Computed values

| Crystal | Space group | Theory | Remark | Result |
|---|---|---|---|---|
| Ga2SeS | Cm | PET-MAD-S 1.6+D3(BJ) (machine-learned potential) | - | Hill shear modulus 20.31 GPa; E_Hill 50.92 GPa; alloy formation enthalpy from the R3m parent compounds GaSe and GaS 5.777 meV/atom; VRH Poisson's ratio 0.254 |
| TaNbCo2 | P21/m | MACE-MPA-0 (machine-learned potential) | - | Hill shear modulus 57.41 GPa; E_Hill 158.1 GPa; VRH Poisson's ratio 0.377; longitudinal wave speed c_L in a polycrystal 5.062 km s⁻¹; S-wave velocity of the polycrystalline material 2.251 km s⁻¹; Debye temperature Θ_D from the average sound velocity 311.2 K |
| Ti5Au2Al | I4/mmm | EAM (force field) | - | Hill shear modulus 24.46 GPa; E_Hill 67.87 GPa; single-crystal elastic constant C11 113.9 GPa; single-crystal elastic constant C12 93.89 GPa; single-crystal elastic constant C13 92.09 GPa; single-crystal elastic constant C33 119.7 GPa |
| La4Ir4ZnPd3 | P2/m | PET-OMAD-S (machine-learned potential) | - | Hill shear modulus 39.50 GPa; E_Hill 108.1 GPa; highest zone-center phonon frequency of the computed cell 236.0 1/cm; alloy formation enthalpy from the Imma parent compounds LaIrPd and LaIrZn -32.78 meV/atom; VRH Poisson's ratio 0.368; longitudinal wave speed c_L in a polycrystal 3.885 km s⁻¹ |
| InGaWO6 | P-421m | PET-OMat-S (machine-learned potential) | - | Hill shear modulus 82.62 GPa; E_Hill 214.6 GPa; single-crystal elastic constant C11 230.2 GPa; single-crystal elastic constant C12 145.8 GPa; single-crystal elastic constant C13 125.0 GPa; single-crystal elastic constant C33 367.5 GPa |
| La2Fe2CoPtB4 | C222 | HSE06 | - | Hill shear modulus 91.53 GPa; E_Hill 226.1 GPa; highest zone-center phonon frequency of the computed cell 726.9 1/cm; VRH Poisson's ratio 0.235; longitudinal wave speed c_L in a polycrystal 5.688 km s⁻¹; S-wave velocity of the polycrystalline material 3.348 km s⁻¹ |
| NbFeNiGa | I-4m2 | PET-OMat-S (machine-learned potential) | - | Hill shear modulus 67.78 GPa; E_Hill 181.4 GPa; single-crystal elastic constant C11 234.2 GPa; single-crystal elastic constant C12 166.9 GPa; single-crystal elastic constant C13 158.4 GPa; single-crystal elastic constant C33 246.8 GPa |
| NiGaO3 | R-3 | PET-OMat-S (machine-learned potential) | - | Hill shear modulus 71.31 GPa; E_Hill 185.8 GPa; VRH Poisson's ratio 0.303; longitudinal wave speed c_L in a polycrystal 6.514 km s⁻¹; S-wave velocity of the polycrystalline material 3.462 km s⁻¹; Debye temperature Θ_D from the average sound velocity 537.3 K |
| PoSe | P4/mmm | PET-MAD-S 1.6 (machine-learned potential) | - | Hill shear modulus 10.02 GPa; E_Hill 28.35 GPa; VRH Poisson's ratio 0.415 |
| Mg2Cd2HgS5 | Cm | MACE-MPA-0 (machine-learned potential) | - | Hill shear modulus 16.23 GPa; E_Hill 44.09 GPa; VRH Poisson's ratio 0.358; longitudinal wave speed c_L in a polycrystal 4.190 km s⁻¹; S-wave velocity of the polycrystalline material 1.968 km s⁻¹; Debye temperature Θ_D from the average sound velocity 225.1 K |
| Ta4Nb2VC7 | R3m | PET-MAD-S 1.6 (machine-learned potential) | - | Hill shear modulus 146.6 GPa; E_Hill 366.7 GPa; single-crystal elastic constant C11 428.5 GPa; single-crystal elastic constant C12 130.5 GPa; single-crystal elastic constant C13 175.2 GPa; single-crystal elastic constant C33 387.3 GPa |
| Cs2NaAs | P63/mmc | MACE-MPA-0 (machine-learned potential) | doubtful: it relaxed to a cell whose proportions differ from the given one's by over 8% | Hill shear modulus 5.67 GPa; E_Hill 14.00 GPa; single-crystal elastic constant C11 20.35 GPa; single-crystal elastic constant C12 5.52 GPa; single-crystal elastic constant C13 5.03 GPa; single-crystal elastic constant C33 11.00 GPa |
| Zn4SbPN6 | Cm | PET-OMAD-S (machine-learned potential) | - | Hill shear modulus 76.93 GPa; E_Hill 198.5 GPa; highest zone-center phonon frequency of the computed cell 891.4 1/cm; alloy formation enthalpy from the Cmc21 parent compounds Zn2PN3 and Zn2SbN3 18.73 meV/atom; VRH Poisson's ratio 0.290; longitudinal wave speed c_L in a polycrystal 6.623 km s⁻¹ |
| Rb2AsOF5 | I4mm | HSE06 | - | Hill shear modulus 7.48 GPa; E_Hill 19.69 GPa; single-crystal elastic constant C11 28.22 GPa; single-crystal elastic constant C12 12.85 GPa; single-crystal elastic constant C13 12.99 GPa; single-crystal elastic constant C33 26.64 GPa |
| Ga2Al2B3As7 | I-4m2 | PBEsol | - | Hill shear modulus 58.39 GPa; E_Hill 144.4 GPa; single-crystal elastic constant C11 176.9 GPa; single-crystal elastic constant C12 29.07 GPa |
| Hf4GePN2 | P-6m2 | PET-MAD-S 1.6 (machine-learned potential) | - | Hill shear modulus 122.7 GPa; E_Hill 301.0 GPa; single-crystal elastic constant C11 301.9 GPa; single-crystal elastic constant C12 116.3 GPa; single-crystal elastic constant C13 113.5 GPa; single-crystal elastic constant C33 365.8 GPa |